With PET-MAD, we obtain for rutile magnesium fluoride (temperature: 300) a phonon thermal conductivity in the direction of highest conductivity at 300 K from Boltzmann transport calculations with an ML potential of 29.57 W/(m·K), a lattice thermal conductivity along the least conductive direction at 300 K (BTE, machine-learned potential) of 19.03 W/(m·K), a ratio of largest to smallest principal lattice thermal conductivity at 300 K from the phonon Boltzmann equation with a machine-learnt potential of 1.55, a Tr(κ$_{L}$)/3 of the isotope-pure crystal at 300 K from the phonon Boltzmann equation with an ML interatomic potential of 22.90 W/(m·K), an average phonon broadening relative to mode frequency at 300 K from the BTE with a machine-learning force field of 1.1 % and a phonon mean free path at 50% cumulative lattice thermal conductivity at 300 K (BTE, machine-learning potential) of 15.2 nm.